| compound | symmetry | case | method | result |
|---|---|---|---|---|
| CoMg₂₀O₂₁ | P3̄m1, no. 164 | - | r2SCAN+U | mean atomic volume 9.3 Å³ per atom |
| Al₄GaN₅ | R3m, no. 160 | temperature: 300, grain: 20, mass of: Ga, mass: 27.0 | Boltzmann equation in r2SCAN, with Ga's mass set to 27 | κl,avg (300 K, BTE, r2SCAN, mass of one element modified) 234.20 W m⁻¹ K⁻¹; largest eigenvalue of κ_lat (r2SCAN, phonon BTE, T = 300 K, one element's mass altered) 246.72 W m⁻¹ K⁻¹; κ_lat along the lowest-conductivity axis (T = 300 K, BTE, r²SCAN, mass of one atomic species changed) 209.16 W m⁻¹ K⁻¹; κ_lat anisotropy ratio (max/min) at room temperature from the r2SCAN phonon BTE with mass substitution on a single element 1.18; r2SCAN BTE isotope-pure κph at room temperature, averaged over directions, with one element assigned a different mass 238.35 W m⁻¹ K⁻¹; mean phonon Γ/ω at room temperature (r2SCAN BTE, atomic mass of one species altered) 0.20 % |
| Sc2MoC2Se | P-3m1 | - | r2SCAN | theoretical density 5.84 g cm⁻³; energy relative to competing phases 70 meV atom⁻¹; DOS at the Fermi level 0.23 per eV per atom |
| SnSi₂N₂ | Cmc2₁, no. 36 | temperature: 300 | Boltzmann equation in r2SCAN | r2SCAN BTE lattice thermal conductivity at room temperature, averaged over x, y and z 48.39 W m⁻¹ K⁻¹; lowest directional κL at room temperature (r2SCAN) 37.84 W m⁻¹ K⁻¹; ratio of the largest to the smallest principal lattice thermal conductivity at room temperature calculated with r2SCAN 1.7; r2SCAN average phonon linewidth-to-frequency ratio at room temperature 0.3 %; coherence fraction κC/(κP + κC) at room temperature from r2SCAN BTE calculations 0.24 % |
| PtBe₅Te₆ | P4₂/mmc, no. 131 | - | r2SCAN | modulus of rigidity 32 GPa; E 82 GPa |
| Al₂Zn₅Mg₂O₁₄H₁₄Br₄Cl₂F₄ | P1̄, no. 2 | - | r2SCAN+rVV10 | theoretical density 3.24 g cm⁻³; cohesion energy 3.92 eV atom⁻¹ |
| VMg₂N₂ | P3̄m1, no. 164 | - | r2SCAN | highest magnetic moment on any atom 0.99 μB; Js 0.00 T; absolute value of the spin polarization at EF 0.00 %; FM stabilisation energy against the most favourable competing order -11 meV per magnetic atom |
| SnAl₂HgAs₄ | I4̄2m, no. 121 | temperature: 300, grain: 50 | Boltzmann equation in the hybrid HSE06 | orientationally averaged κph at room temperature from the BTE with HSE06 force constants 6.62 W m⁻¹ K⁻¹; phonon thermal conductivity κph in the direction where it is lowest, from the Boltzmann equation with HSE06 at room temperature 5.16 W m⁻¹ K⁻¹; ratio of κL along the most conductive direction to that along the least conductive at room temperature (Boltzmann transport, HSE06) 1.42; avg. phonon linewidth/frequency (300 K, BTE, HSE06) 0.86 %; relative weight of the Wigner coherence term in κ_lat at room temperature (BTE with the HSE06 hybrid functional) 1.15 %; average lattice thermal conductivity at room temperature for a grain size of 50 nm (HSE06) 2.7 W m⁻¹ K⁻¹ |
| Cu4Sn | R-3m | - | vdW-DF-cx | mean atomic volume 13.5 Å³ per atom |
| aluminum antimonate | Cmmm, no. 65 | temperature: 300 | r2SCAN | κL along c at room temperature (r2SCAN-BTE) 58.41 W m⁻¹ K⁻¹ |
| Hf₃As₂Se₉ | P31m, no. 157 | carriers: electrons | HSE06 | HSE06 electron effective mass along the lightest direction 0.34 m_0; HSE06 conduction-band effective mass in the heavy-mass direction 33.3 m_0; assured electron DOS mass mde calculated with the HSE06 hybrid functional 3.04 m_0; electron complexity factor (HSE06) 14.6; assured n-type complexity factor calculated with the HSE06 hybrid functional 14.6; min[E_CB2(k) − E_CB1(k)] for k near the CBM (HSE06) 0.34 eV |
| Pb₂TeI₂ | R3̄m, no. 166 | - | HSE06 | calculated energy band gap 2.00 eV |
| Ti2V3C5 | R-3m | - | r2SCAN | mean atomic volume 9.3 Å³ per atom |
| Sb4Se3S3 | P21/m | - | r2SCAN+rVV10 | bulk modulus B0 27 GPa |
| Na5C4S2 | Cmcm | - | linear response in r2SCAN | electron-phonon coupling parameter λel-ph 0.52 |
| PtGeIrAsS₂ | Pca2₁, no. 29 | - | Boltzmann equation in r2SCAN+rVV10 | coherence fraction κC/(κP + κC) at room temperature from r2SCAN BTE calculations 0.27 %; ratio of maximum to minimum directional lattice thermal conductivity at room temperature from the Boltzmann transport equation with the r2SCAN functional 1.39; lowest principal lattice thermal conductivity at room temperature from the phonon Boltzmann equation with r2SCAN force constants 21.32 W m⁻¹ K⁻¹; average phonon broadening relative to mode frequency at room temperature from the BTE with the r2SCAN functional 0.22 %; r2SCAN BTE lattice thermal conductivity at room temperature, averaged over x, y and z 26.18 W m⁻¹ K⁻¹; average lattice thermal conductivity at room temperature for a grain size of 20 nm (r2SCAN+rVV10) 3.75 W m⁻¹ K⁻¹ |